Computed values

We ran r2SCAN on the (100) tetragonal Hf2Ni2Pd surface [P4/mbm] (spin-restricted) and found that its surface energy per unit area is 2.15 J/m2.
We ran r2SCAN+rVV10 on the (331) cubic ScTaRu2 surface [Fm-3m] and found that its surface energy per unit area is 3.03 J/m2.
We ran r2SCAN on the (100) cubic V6FeNi surface [Pm-3] and found that its surface energy per unit area is 2.98 J/m2.
We ran r2SCAN on the (301) surface of Nb8Re [I4/mmm] and found that its surface energy per unit area is 2.39 J/m2.
When the (100) tetragonal SrNd2Se4 surface [I-42d] (alternate slab termination) is calculated with r2SCAN+rVV10, the surface energy per unit area is 0.85 J/m2.
When the (041) surface of BaYF5 [C2/c] is calculated with r2SCAN, the surface energy per unit area is 0.54 J/m2.
We ran r2SCAN on the (20-21) hexagonal LaCo3Ga2 surface [P6/mmm] and found that its surface energy per unit area is 1.38 J/m2.
When the (010) surface of FeAsS [P21/c] (no spin) is calculated with r2SCAN, the surface energy per unit area is 1.29 J/m2.